Calculated properties

According to r2SCAN, from the optical spectrum, TaSeS (space group P3m1) has a plasma energy of the free electrons of 4.60 eV.

At the PBEsol, from the optical spectrum level, Pd5Hg4Sb (space group P4/mmm) (wavelength: 633, thickness: 10) shows a plasma energy of the free electrons of 5.58 eV.

At the r2SCAN+rVV10, from the optical spectrum level, La₄Zn₃As₈ (space group No. 111) (wavelength: 633, thickness: 10) shows a plasma energy of the free electrons of 4.52 eV.

According to r2SCAN+rVV10, from the optical spectrum, Pt₃Sn₂Te₂ (space group No. 164) has a plasma energy of the free electrons of 5.19 eV.

According to r2SCAN, from the optical spectrum, BaRhPdPt₃ (space group No. 187) has a plasma energy of the free electrons of 4.00 eV.

At the r2SCAN, from the optical spectrum level, YCdInSn (space group No. 47) shows a plasma energy of the free electrons of 6.17 eV.

At the PBEsol, from the optical spectrum level, Pd4HgIn3 (space group P4/mmm) (wavelength: 800, thickness: 10) shows a plasma energy of the free electrons of 6.92 eV.

According to r2SCAN+rVV10, from the optical spectrum, PbIn₂Zr₂S₄ (space group No. 164) has a plasma energy of the free electrons of 4.85 eV.

According to r2SCAN, from the optical spectrum, ScTiN2 (space group Fd-3m) has a plasma energy of the free electrons of 5.04 eV.

According to r2SCAN+rVV10, from the optical spectrum, BaSi₃ (space group No. 194) has a plasma energy of the free electrons of 6.06 eV.

At the PBEsol, from the optical spectrum level, Ca2MgTl3 (space group P-3m1) (wavelength: 555, thickness: 10) shows a plasma energy of the free electrons of 6.62 eV.

According to r2SCAN, from the optical spectrum, Ca₂AgSi₃ (space group No. 69) has a plasma energy of the free electrons of 1.93 eV.